monoclinic HfO₂, complex formed by a N substitutional on O and a Sn substitutional on Hf, charge 0, spin 1/2, on the O site with 3 Hf at a mean 2.08 Å, about C1 symmetry, nucleus: Hf with 6 O at 2.03 to 2.23 Å and 1 N at 2.16 Å, 2.16 Å from the atom with the most spin / PBEsol on HSE06 geometries (remark: this charge is never the stable one) / N↑ − N↓ in the atom's Voronoi cell: -0.002 electrons